Simulation summary

CCTO (CaCu3Ti4O12), -1.5% biaxial strain parallel to (111) by GGA-PBEsol -> net moment 0.1 μB/atom
GdAgGe (P-62m) by GGA-PBEsol -> net moment 2.3 μB/atom
VPt3BSi3 (P6_3/m) by GGA-PBE -> net moment 0.2 μB/atom
GdOI (Fddd) by PBE+U -> net moment 0.0 μB/atom
Bi2RuFeO6 (R3) by GGA-PBEsol -> net moment 0.5 μB/atom
HfV3O8 (C222) by GGA-PBEsol -> net moment 0.2 μB/atom
Cr2F3Cl3, nanosheet, in-plane uniaxial ε = +2.4%, ⊥ shortest lattice translation by r²SCAN -> net moment 0.8 μB/atom
Ag2FeCrF7 (Imma) by r²SCAN -> net moment 0.6 μB/atom